α-cristobalite SiO2(101) with 4.9 single silanols per nm², reaction O-Mn(iPr-amd)* + H2 → O-MnH* + HiPr-amd (co-reactant's ligand exchange; following O-H* + Mn(iPr-amd)2 → O-Mn(iPr-amd)* + HiPr-amd; the grafted Mn is bonded to one O and one OH of the surface; iPr-amd = N,N'-diisopropylacetamidinato), 1.63 nm² cell | rev-vdW-DF2//r²SCAN+rVV10 (remark: r2SCAN+rVV10 missed its lab check on barriers; a lower path may exist) | activation barrier (from the adsorbed state): 0.95 eV | transition-state energy (relative to the separated reactants): 0.90 eV | reverse barrier (from the adsorbed products): 0.83 eV | overall barrier (largest rise from any state to a later one, desorption included): 1.51 eV